Calculated properties

Q: What does r²SCAN give for CrPSe (P213)?
A: The net spin moment is 1.0 μB per atom.